DFT results

* dissociation of adsorbed CH₃CH₂OH into adsorbed CH₂CH₂OH and H on CH₂CHCH₂-precovered Ru(0001) (2.9 CH₂CHCH₂ per nm²), 1.02 nm² of surface per periodic cell: rev-vdW-DF2 (remark: not checked against measurements) surface reaction energy ΔE, each adsorbate in its own cell -0.17 eV
* decomposition of SiBr₂Cl* into SiBrCl* and Br* over Si/Ti-terminated TiSi₂(131) in the C54 phase (lattice constants ordered a < b < c): rev-vdW-DF2 (remark: not checked against measurements) surface reaction energy ΔE, each adsorbate in its own cell -1.16 eV
* reaction Al(Me-amd)* → Al* + Me-amd* on Al-terminated NiAl(100), Me-amd: N,N'-dimethylacetamidinate: rev-vdW-DF2 (remark: this method puts whole depositions too far uphill) surface reaction energy ΔE, each adsorbate in its own cell -0.40 eV
* Cu(CH₃NC(CH₃)NCH₂)* → Cu* + CH₃NC(CH₃)NCH₂* at the Al/Cu-terminated η2-CuAl(001) surface, with axes labelled so that b < c < a: rev-vdW-DF2 (remark: this method puts whole depositions too far uphill) surface reaction energy ΔE, each adsorbate in its own cell -0.13 eV